First-principles data

As5P, isolated sheet; DFT-r2SCAN (remark: doubtful: it relaxed to a cell whose proportions differ from the given one's by over 8%); theoretical Eg: 1.0 eV